Simulation summary

1. first transition state in the aqueous oxidation of the Ge-Si bond of GeH2-Si on an edge of a ten-atom cage cut from silicon and capped with H, as on a (100) face, with Si elsewhere (a cluster model of SiGe) by peracetic acid, 3 further explicit waters, etchant at 1 mol/L, multistep oxidation; at this point: Si-O forms: ωB97M-V/SMD//B3LYP-D4 Ge-Si WBO (bond to leaving group) 0.95, net atomic charge of the germanium centre from intrinsic atomic orbitals 0.07 e, IAO charge on the leaving Si 0.28 e
2. fourth transition state in the aqueous oxidation of the Ge-Si bond of Ge(OH)3-SiH3 (a cluster model of SiGe) by peracetic acid with HF, 3 further explicit waters, etchant at 1 mol/L, its parts already together, multistep oxidation; at this point: Ge-Si breaks: ωB97M-V/SMD//B3LYP-D4 Ge-Si WBO (bond to leaving group) 0.66, net atomic charge of the germanium centre from intrinsic atomic orbitals 1.13 e, IAO charge on the leaving Si 0.78 e
3. the first transition state in the aqueous cleavage of the Ge-Si bond of GeF3-SiH3 (a cluster model of SiGe) by water, 3 further explicit waters, in pure water, associative path; at this point: Ge-O forms and 2 H transfers: ωB97M-V/SMD//B3LYP-D4 Ge-Si WBO (bond to leaving group) 0.90, net atomic charge of the germanium centre from intrinsic atomic orbitals 1.47 e, IAO charge on the leaving Si 0.46 e, Wiberg bond order of the Ge–O bond being formed 0.17
4. first transition state in the aqueous cleavage of the Ge-Si bond of Ge(OH)2-Si on an edge of a ten-atom cage cut from silicon and capped with H, as on a (100) face, with Si elsewhere (a cluster model of SiGe) by HF2⁻, 3 further explicit waters, etchant at 1 mol/L, associative path; at this point: Ge-F forms: ωB97M-V/SMD//B3LYP-D4 Ge-Si WBO (bond to leaving group) 0.93, net atomic charge of the germanium centre from intrinsic atomic orbitals 0.89 e, IAO charge on the leaving Si 0.05 e, Wiberg bond order of the Ge–F bond being formed 0.08
5. transition state in the aqueous oxidation of the Ge-Si bond of GeH(SiH3)2-SiH3 (a cluster model of SiGe) by peracetic acid, 3 further explicit waters, etchant at 1 mol/L, one-step oxidation; at this point: Ge-O forms, Si-O forms, Ge-Si breaks, O-O breaks and 4 H transfers: ωB97M-V/SMD//B3LYP-D4 Ge-Si WBO (bond to leaving group) 0.73, net atomic charge of the germanium centre from intrinsic atomic orbitals -0.16 e, IAO charge on the leaving Si 0.67 e, Wiberg bond order of the Ge–O bond being formed 0.14